Relaxed structures from a DFT study of interstitial Be at the As core of the 90° Shockley partial in GaAs (F-43m)

They can include metastable forms and reference structures, such as a clean host or a free molecule. Learned potentials proposed many of the starting structures, and made any amorphous part.

The defect in the dipole's cell (As288BeGa288), relaxed in r2SCAN:
577
Lattice="19.6274 -19.6999 0.0151 21.968 19.6999 -0.0305 0 0 16.0337" pbc="T T T"
As 20.441 -16.824 0.022
Ga 22.726 -15.985 0.02
As 15.678 -13.542 0.012
As 22.624 -13.53 0.011
Ga 17.995 -12.715 0.014
As 10.981 -10.268 0.016
As 17.969 -10.253 0.01
As 24.882 -10.223 0.001
Ga 20.288 -9.432 0.007
As 20.329 -6.973 0.007
As 27.213 -6.97 -0.003
Ga 15.7 -6.151 0.003
Ga 29.521 -6.176 0.01
Ga 8.606 -6.133 0.016
Ga 22.65 -6.145 0.004
As 8.518 -3.669 0.021
As 15.822 -3.692 0
As 22.778 -3.686 0.003
As 29.582 -3.721 0.001
Ga 3.839 -2.873 0.017
Ga 18.182 -2.875 0.004
Ga 25.107 -2.854 -0.005
As 18.508 -0.428 0.003
Ga 1.176 0.426 0.035
As 35.449 2.806 0.001
As 21.123 2.869 -0.007
As 14.341 3.003 -0.007
Ga 30.594 3.622 0.016
Ga 37.757 3.696 -0.006
Ga 16.629 3.758 -0.005
As 30.597 6.107 -0.005
As 16.701 6.191 -0.006
As 23.572 6.164 -0.009
Ga 32.941 6.939 -0.011
Ga 18.999 6.989 -0.008
Ga 25.903 6.979 -0.014
As 12.131 9.433 -0.014
As 19.029 9.431 -0.01
As 25.946 9.44 -0.011
Ga 14.44 10.203 -0.003
Ga 21.326 10.261 -0.01
Ga 28.273 10.259 -0.009
As 14.425 12.632 0.013
As 21.3 12.712 -0.014
As 28.254 12.725 -0.013
Ga 23.6 13.538 -0.013
As 23.506 15.994 -0.017
Ga 18.884 16.791 -0.025
Ga 31.909 -3.015 0.132
As 3.515 -0.416 0.076
Ga 7.909 0.424 0.075
Ga 13.88 0.621 0.253
As 32.489 -0.623 0.551
Ga 11.62 0.62 1.337
As 34.75 -0.65 1.731
Ga 12.178 -6.073 1.949
As 12.238 -3.584 1.863
Ga 24.31 0.428 1.933
As 10.958 2.939 1.904
As 16.978 -16.834 2.022
Ga 19.279 -15.989 2.026
As 19.164 -13.537 2.018
As 26.044 -13.492 1.993
Ga 14.461 -12.764 2.016
Ga 21.468 -12.709 2.014
As 14.463 -10.278 2.011
As 21.44 -10.254 2.01
As 28.306 -10.239 1.99
Ga 30.611 -9.474 2.003
Ga 9.818 -9.414 2.026
Ga 16.794 -9.446 2.015
Ga 23.744 -9.419 2.009
As 16.838 -6.975 2.02
As 23.781 -6.967 2.007
As 30.606 -7.046 2.013
As 9.832 -6.917 2.016
Ga 19.174 -6.159 2.012
Ga 26.091 -6.147 2.002
As 5.041 -3.677 2.03
As 19.302 -3.697 2.016
As 26.2 -3.691 2.003
Ga 35.135 -3.066 1.973
Ga 21.642 -2.861 2
Ga 28.518 -2.892 2.018
Ga 14.671 -2.827 1.984
As 21.949 -0.412 1.984
As 28.857 -0.438 2.001
Ga 17.471 0.424 2.022
Ga 39.335 0.42 1.975
As 4.242 2.877 2.008
As 17.7 2.875 1.999
As 24.609 2.876 1.975
Ga 34.144 3.547 1.996
Ga 20.009 3.702 1.999
Ga 26.976 3.682 1.968
Ga 6.49 3.77 1.968
Ga 13.204 3.829 1.974
As 27.071 6.149 1.98
As 34.097 6.053 1.991
As 13.265 6.245 1.999
As 20.12 6.155 1.998
Ga 8.7 7.031 1.95
Ga 15.573 6.988 2.002
Ga 22.431 6.986 1.997
Ga 29.419 6.957 1.997
As 15.584 9.419 2.006
As 22.473 9.442 1.997
As 29.455 9.438 1.993
Ga 17.88 10.229 1.994
Ga 24.788 10.267 1.995
As 17.854 12.668 1.984
As 24.771 12.727 1.995
Ga 20.135 13.516 1.989
Ga 27.088 13.559 1.998
As 20.039 15.966 1.978
Ga 22.314 16.809 1.981
As 22.024 19.269 1.985
Ga 32.917 -6.333 2.056
As 32.897 -3.928 2.128
Ga 7.358 -2.808 2.066
As 15.172 -0.406 2.062
Ga 4.665 0.432 2.076
As 31.684 2.826 2.079
As 7.05 -0.349 2.21
Ga 31.155 0.431 2.282
As 11.754 -0.372 3.664
Ga 11.179 -2.771 3.92
As 38.163 -0.447 3.909
Ga 35.756 0.332 3.884
Ga 27.638 0.447 3.926
Ga 9.853 3.819 3.935
As 9.844 6.245 3.945
As 20.441 -16.826 4.026
Ga 22.727 -15.984 4.024
As 15.651 -13.582 4.018
As 22.619 -13.534 4.017
Ga 17.975 -12.74 4.02
Ga 24.909 -12.699 4.01
As 10.977 -10.293 4.026
As 17.959 -10.278 4.015
As 24.877 -10.251 4.01
Ga 13.296 -9.417 4.008
Ga 20.278 -9.449 4.013
Ga 27.174 -9.432 4
As 20.322 -6.99 4.01
As 27.19 -6.992 4.009
As 13.321 -6.922 3.987
Ga 22.637 -6.152 4.006
Ga 29.496 -6.217 4.018
Ga 15.674 -6.128 4.021
Ga 8.678 -6.027 4.026
As 29.544 -3.779 4.028
As 36.278 -3.812 3.993
As 15.77 -3.657 4.031
As 22.758 -3.697 4.002
As 8.704 -3.514 4.032
Ga 3.802 -2.885 4.022
Ga 18.15 -2.86 4.015
Ga 25.077 -2.864 3.997
As 3.468 -0.427 4.026
As 25.329 -0.41 3.969
Ga 1.141 0.421 4.014
Ga 20.837 0.42 4.011
As 35.375 2.771 3.991
As 14.28 2.88 3.961
As 21.134 2.868 3.998
As 28.088 2.872 4
As 7.574 2.999 3.993
Ga 16.577 3.693 4.001
Ga 23.468 3.702 3.989
Ga 37.715 3.653 3.991
As 16.677 6.144 4.007
As 30.559 6.134 4.025
As 23.586 6.162 3.994
Ga 32.923 6.905 4.005
Ga 12.136 7.031 4
Ga 18.98 6.965 4.003
Ga 25.917 6.985 3.991
As 19.013 9.414 4.003
As 12.131 9.453 4
As 25.967 9.454 3.994
Ga 14.447 10.196 4.02
Ga 21.312 10.248 4.001
Ga 28.298 10.292 3.998
As 14.436 12.614 4.041
As 21.282 12.702 3.999
As 28.311 12.776 3.994
Ga 16.712 13.455 3.993
Ga 23.582 13.527 3.995
As 23.475 15.982 3.992
Ga 18.883 16.801 3.973
Ga 31.824 -2.982 4.118
As 18.485 -0.412 4.064
Ga 14.052 0.413 4.058
Ga 30.486 3.669 4.062
As 32.135 -0.577 4.248
Ga 8.071 0.615 4.275
Ga 10.325 0.614 5.35
As 10.941 2.937 5.914
As 16.95 -16.848 6.024
Ga 19.258 -16.007 6.025
As 19.151 -13.551 6.024
As 26.043 -13.493 6.025
Ga 14.441 -12.793 6.021
Ga 21.457 -12.723 6.021
As 14.452 -10.301 6.006
As 21.427 -10.267 6.019
As 28.312 -10.243 5.999
Ga 16.786 -9.464 6.016
Ga 30.614 -9.459 6.016
Ga 9.815 -9.421 6.027
Ga 23.729 -9.432 6.01
As 16.837 -6.995 6.01
As 23.755 -6.983 6.013
As 30.617 -7.033 6.021
As 9.83 -6.924 6.027
Ga 19.171 -6.171 6.012
Ga 26.06 -6.168 6.009
Ga 12.173 -6.075 6.009
As 5.017 -3.706 6.015
As 19.298 -3.711 6.008
As 26.137 -3.72 6.013
As 12.228 -3.581 6.006
Ga 35.199 -3.037 6.033
Ga 21.635 -2.875 6.006
Ga 28.442 -2.933 6.016
Ga 7.324 -2.83 6.016
As 35.202 -0.609 6.036
As 28.523 -0.476 5.984
As 21.933 -0.424 6.008
Ga 4.5 0.431 6.045
Ga 24.251 0.437 5.991
Ga 39.249 0.396 5.97
As 4.236 2.885 6.014
As 17.684 2.863 6.009
As 24.583 2.88 6.006
Ga 34.097 3.472 6.026
Ga 13.231 3.733 5.973
Ga 20.004 3.686 6.003
Ga 26.937 3.704 6.008
Ga 6.497 3.77 6.021
As 34.076 6.002 6.006
As 20.118 6.143 6.005
As 13.255 6.177 5.99
As 27.057 6.164 6.008
Ga 8.706 7.022 5.964
Ga 15.556 6.97 6.013
Ga 22.431 6.972 6.001
Ga 29.402 6.972 6.029
As 15.577 9.408 6.028
As 22.471 9.43 6.001
As 29.448 9.447 6.012
Ga 17.873 10.23 6.009
Ga 24.786 10.252 5.999
As 17.845 12.673 6.013
As 24.761 12.712 5.996
Ga 20.125 13.526 6.001
Ga 27.076 13.536 5.993
As 20.024 15.981 5.996
Ga 22.303 16.818 5.994
As 21.995 19.277 5.984
Ga 32.923 -6.279 6.055
As 32.925 -3.862 6.09
Ga 14.635 -2.798 6.058
As 6.787 -0.411 6.098
Ga 30.777 0.297 6.126
Ga 17.313 0.42 6.07
As 31.604 2.712 6.052
As 14.919 -0.344 6.198
Be 33.141 -0.288 6.223
As 10.198 -0.397 7.662
Ga 10.829 -2.794 7.918
Ga 9.869 3.789 7.931
As 20.432 -16.83 8.029
Ga 22.719 -15.992 8.029
As 15.656 -13.567 8.028
As 22.618 -13.539 8.024
Ga 17.977 -12.73 8.027
Ga 24.897 -12.675 8.017
As 10.972 -10.297 8.031
As 17.955 -10.269 8.025
As 24.869 -10.237 8.015
Ga 13.3 -9.45 8.012
Ga 20.274 -9.445 8.022
Ga 27.172 -9.436 8.003
As 13.348 -6.969 7.991
As 20.31 -6.987 8.023
As 27.182 -6.998 8.009
Ga 15.694 -6.16 8.017
Ga 22.626 -6.159 8.019
Ga 29.485 -6.221 8.017
Ga 8.604 -6.135 8.031
As 29.527 -3.789 8.012
As 8.517 -3.671 8.035
As 15.819 -3.699 8.015
As 22.734 -3.703 8.022
Ga 3.83 -2.874 8.029
Ga 18.178 -2.882 8.019
Ga 25.047 -2.868 8.017
As 18.503 -0.434 8.019
As 25.278 -0.413 8.027
As 38.282 -0.444 8.044
Ga 1.146 0.418 8.032
Ga 20.826 0.419 8.007
Ga 27.586 0.434 8.015
As 35.411 2.753 8.017
As 7.627 2.891 8.002
As 21.122 2.865 8.013
As 28.073 2.856 8.019
As 14.348 3.003 8.01
Ga 23.453 3.703 8.017
Ga 37.716 3.672 7.999
Ga 16.636 3.754 8.013
As 30.56 6.098 8.033
As 9.838 6.22 7.963
As 16.707 6.187 8.017
As 23.573 6.159 8.013
Ga 32.916 6.899 8.01
Ga 12.137 7.001 7.99
Ga 19.004 6.99 8.01
Ga 25.902 6.977 8.017
As 12.135 9.43 7.994
As 19.028 9.433 8.013
As 25.945 9.437 8.011
Ga 14.434 10.224 8.03
Ga 21.326 10.261 8.006
Ga 28.272 10.253 8.02
As 21.295 12.714 8.002
As 28.253 12.72 8.007
Ga 16.705 13.469 8.03
Ga 23.595 13.537 8.001
As 23.497 15.993 7.994
Ga 18.881 16.797 8.016
As 36.267 -3.803 8.072
Ga 31.804 -2.984 8.068
As 32.008 -0.569 8.096
As 3.492 -0.418 8.085
Ga 7.91 0.42 8.082
Ga 30.485 3.614 8.055
As 14.414 12.659 8.06
Ga 35.937 0.314 8.162
Ga 13.889 0.62 8.273
Ga 11.629 0.621 9.339
As 12.237 -3.584 9.877
As 10.961 2.939 9.918
As 16.977 -16.833 10.03
Ga 19.275 -15.991 10.031
As 19.163 -13.538 10.028
As 26.045 -13.494 10.006
Ga 14.456 -12.77 10.035
Ga 21.466 -12.714 10.025
As 14.459 -10.283 10.025
As 21.433 -10.26 10.024
As 28.312 -10.24 10.003
Ga 30.624 -9.478 10.011
Ga 9.816 -9.42 10.039
Ga 16.791 -9.449 10.032
Ga 23.735 -9.429 10.023
As 30.619 -7.054 10.008
As 16.832 -6.979 10.037
As 23.763 -6.979 10.021
As 9.832 -6.921 10.029
Ga 19.167 -6.164 10.031
Ga 26.07 -6.167 10.013
Ga 12.177 -6.075 9.961
As 5.041 -3.675 10.041
As 19.287 -3.703 10.039
As 26.157 -3.714 10.011
Ga 21.622 -2.868 10.03
Ga 28.466 -2.922 10.008
Ga 35.141 -2.861 10.045
Ga 14.672 -2.828 10
As 28.726 -0.465 9.954
As 34.649 -0.491 10.032
As 21.88 -0.415 10.041
Ga 17.476 0.417 10.046
Ga 24.203 0.436 10.031
Ga 39.369 0.423 10.023
As 4.24 2.876 10.018
As 17.703 2.869 10.019
As 24.587 2.876 10.027
Ga 34.174 3.525 10.025
Ga 20.01 3.697 10.022
Ga 26.958 3.69 10.04
Ga 6.49 3.768 9.979
Ga 13.206 3.83 9.988
As 34.093 6.037 10.011
As 20.123 6.15 10.016
As 13.265 6.247 10.015
As 27.063 6.153 10.026
Ga 29.419 6.935 10.049
Ga 8.703 7.031 9.964
Ga 15.572 6.993 10.02
Ga 22.432 6.984 10.017
As 15.584 9.426 10.027
As 22.475 9.441 10.013
As 29.456 9.424 10.024
Ga 17.881 10.233 10.021
Ga 24.788 10.269 10.014
As 17.856 12.671 10.027
As 24.771 12.729 10.009
Ga 20.138 13.518 10.011
Ga 27.088 13.561 10.013
As 20.046 15.966 10.009
Ga 22.321 16.806 10.003
As 22.05 19.266 10.012
Ga 32.893 -6.202 10.073
As 32.874 -3.763 10.118
Ga 7.358 -2.808 10.078
As 15.177 -0.408 10.081
Ga 4.661 0.433 10.078
As 31.701 2.766 10.065
As 7.046 -0.349 10.218
Ga 31.051 0.382 10.179
As 11.749 -0.368 11.674
Ga 11.178 -2.769 11.933
Ga 27.658 0.385 11.946
Ga 35.922 0.364 11.88
Ga 9.855 3.82 11.948
As 20.44 -16.823 12.039
Ga 22.726 -15.986 12.037
As 15.682 -13.548 12.033
As 22.616 -13.537 12.031
Ga 17.997 -12.72 12.033
Ga 24.905 -12.71 12.024
As 10.979 -10.283 12.038
As 17.971 -10.261 12.031
As 24.867 -10.266 12.024
Ga 27.163 -9.462 12.012
Ga 13.3 -9.409 12.021
Ga 20.287 -9.44 12.029
As 20.326 -6.983 12.029
As 27.164 -7.031 12.017
As 13.321 -6.916 12.002
Ga 29.475 -6.31 12.011
Ga 22.64 -6.152 12.026
Ga 15.675 -6.125 12.039
Ga 8.679 -6.028 12.039
As 29.479 -3.899 11.994
As 36.266 -3.763 12.023
As 22.756 -3.697 12.025
As 8.705 -3.514 12.045
Ga 3.813 -2.883 12.038
Ga 18.147 -2.861 12.042
Ga 25.074 -2.87 12.017
As 3.492 -0.425 12.043
As 25.336 -0.419 12.01
As 38.268 -0.434 12.005
Ga 1.173 0.429 12.032
As 28.136 2.82 12.031
As 35.453 2.813 12.02
As 14.277 2.881 11.978
As 21.127 2.869 12.029
As 7.572 3 12.007
Ga 16.575 3.69 12.016
Ga 23.458 3.711 12.028
Ga 37.757 3.693 12.002
As 16.678 6.14 12.02
As 9.844 6.249 11.962
As 23.582 6.17 12.022
Ga 32.937 6.918 12.016
Ga 12.137 7.037 12.017
Ga 18.981 6.958 12.019
Ga 25.912 6.996 12.023
As 19.019 9.405 12.018
As 12.132 9.462 12.018
As 25.966 9.463 12.017
Ga 14.439 10.233 12.025
Ga 21.316 10.247 12.017
Ga 28.3 10.295 12.018
As 14.423 12.665 12.035
As 21.291 12.7 12.014
As 28.311 12.779 12.011
Ga 16.705 13.498 12.021
Ga 23.589 13.528 12.012
As 23.488 15.983 12.009
Ga 18.893 16.809 12.006
As 15.767 -3.655 12.051
Ga 31.704 -3.02 12.148
As 18.471 -0.413 12.102
Ga 14.049 0.414 12.072
Ga 20.814 0.422 12.07
Ga 30.577 3.567 12.093
As 30.593 6.068 12.061
Ga 8.068 0.617 12.282
As 31.219 -0.615 12.603
Ga 10.325 0.615 13.368
As 28.942 -0.595 13.776
As 34.911 -0.464 13.912
As 10.939 2.938 13.931
As 16.977 -16.83 14.046
Ga 19.278 -15.993 14.047
As 19.164 -13.537 14.042
As 26.044 -13.491 14.043
Ga 14.506 -12.715 14.035
Ga 21.468 -12.715 14.04
As 21.435 -10.26 14.036
As 14.484 -10.245 14.024
As 28.313 -10.241 14.017
Ga 30.616 -9.457 14.04
Ga 9.818 -9.414 14.041
Ga 16.813 -9.431 14.034
Ga 23.737 -9.431 14.027
As 16.853 -6.97 14.029
As 23.766 -6.981 14.03
As 30.616 -7.029 14.041
As 9.831 -6.919 14.043
Ga 19.187 -6.155 14.033
Ga 26.074 -6.18 14.024
Ga 12.174 -6.072 14.025
As 5.022 -3.701 14.033
As 19.312 -3.698 14.031
As 26.155 -3.733 14.023
As 12.225 -3.579 14.022
Ga 28.466 -2.992 13.984
Ga 21.651 -2.864 14.033
Ga 35.122 -2.929 14.007
Ga 7.331 -2.832 14.033
As 21.97 -0.417 14.044
Ga 24.304 0.433 14.032
Ga 39.353 0.423 14.002
As 4.235 2.89 14.031
As 17.676 2.864 14.029
As 24.607 2.881 14.025
Ga 13.228 3.736 13.989
Ga 19.994 3.69 14.025
Ga 26.972 3.691 14.007
Ga 34.258 3.666 14.03
Ga 6.498 3.771 14.039
As 20.115 6.144 14.024
As 34.156 6.134 14.021
As 13.252 6.181 14.008
As 27.07 6.156 14.021
Ga 8.707 7.023 13.983
Ga 15.553 6.973 14.019
Ga 22.425 6.98 14.02
Ga 29.419 6.959 14.033
As 15.576 9.411 14.023
As 22.472 9.435 14.02
As 29.455 9.44 14.023
Ga 17.876 10.222 14.017
Ga 24.785 10.26 14.018
As 17.857 12.663 14.008
As 24.765 12.718 14.015
Ga 20.137 13.521 14.016
Ga 27.08 13.542 14.009
As 20.046 15.974 14.009
Ga 22.324 16.818 14.014
As 22.064 19.282 14.016
Ga 32.919 -6.264 14.063
As 32.894 -3.834 14.097
Ga 14.631 -2.798 14.077
As 6.8 -0.41 14.117
Ga 4.511 0.438 14.067
Ga 17.299 0.422 14.096
As 31.923 2.799 14.106
As 14.907 -0.343 14.217
Ga 32.643 0.409 14.311
As 10.199 -0.397 15.686
Ga 10.832 -2.796 15.938
Ga 27.94 0.417 15.947
Ga 35.968 0.366 15.916
Ga 24.904 -12.665 16.036
Ga 13.312 -9.432 16.032
Ga 27.186 -9.416 16.022
As 13.353 -6.954 16.01
As 36.266 -3.805 15.992
As 25.521 -0.413 15.971
As 38.279 -0.445 16.003
Ga 20.834 0.421 16.022
As 7.624 2.893 16.022
As 28.182 2.863 15.987
Ga 23.455 3.709 16.018
Ga 9.868 3.789 15.95
As 9.836 6.22 15.983
Ga 12.134 7.003 16.011
Ga 16.71 13.458 16.005
